Simulation summary

W2C (P-31m), dissolved Y, rich limits set by the pure elements or spontaneous vacancies, ignoring other compounds / optB86b-vdW on r2SCAN geometries (remark: the same calculation in r2SCAN missed its lab check) / activation energy for W-vacancy-mediated diffusion at equilibrium under W-rich conditions, referenced to the most stable site: 4.58 eV / equilibrium activation energy for diffusion by the W vacancy mechanism, relative to its most stable site (C-rich limit): 4.50 eV